First-principles data

Compound & Symmetry & System & Theory & Remark & Result \\
\hline
TiVSi$_4$ & Amm2 & (010) slab, 6.9 Å film & optB88-vdW & doubtful: it includes the strain energy of another functional's geometry & surface energy γ 1.82 J m⁻² \\
In3Ga2As5 & Cm & - & PET-OMAD-S (machine-learned potential) & - & ΔH$_f$ -0.23 eV atom⁻¹ \\
Al$_4$P$_3$As & R3m & - & PBE+D3 & doubtful: it includes the strain energy of another functional's geometry & ΔH$_f$ -0.61 eV atom⁻¹ \\
SnSiO$_4$ & Cmmm & - & GGA-PBE & - & length of lattice vector a 6.327 Å; lattice parameter b 6.505 Å; c 2.977 Å; crystallographic density D$_x$ 5.713 g/cm³; ⟨d$_{NN}$⟩ 1.854 Å; min. internuclear distance 1.776 Å \\
Zn$_2$SSe & P-4m2 & Vac$_{\mathrm{Se}}^{0}$, under -1% of biaxial strain in the (001) plane, 32-atom cell & HSE06@PBE & - & calculated widest band gap in the vicinity of the Fermi level 2.383 eV; calculated HOMO-LUMO energy gap ΔE$_{HL}$ 2.383 eV \\
Sr$_2$FeO$_3$Cl & P4/nmm & (100) slab, 9.7 Å film & GGA-PBEsol & not the ground state & total magnetic moment per atom 0.62 μ_B/atom \\
Li$_2$TaNbO$_6$ & R3 & - & RPBE & doubtful: it includes the strain energy of another functional's geometry & ΔH$_f$ -2.48 eV atom⁻¹ \\
B2 TiRu & Pm-3m & (110) slab, 10.8 Å film & LDA & - & workfunction 4.74 eV \\
PdSbTe & P2$_1$3 & - & r²SCAN & - & DOS near E$_F$ (about ±0.4 eV) 0.426 states/eV per atom \\
CaCu$_4$Pt & P-6m2 & - & revPBE & - & average volume per atom 16.4 Å³ per atom \\
C & Fd-3m & Si$_{\mathrm{C}}$, 1 in 32 & rSCAN & doubtful: it includes the strain energy of another functional's geometry & substitution energy E$_{sub}$ 3.95 eV \\
HfTiNbN$_3$ & Imm2 & Nb$_{\mathrm{Ti}}^{0}$, 30-atom cell, from the pure elements & r²SCAN & doubtful: it includes the strain energy of another functional's geometry & defect formation enthalpy ΔH$_f$ 1.57 eV \\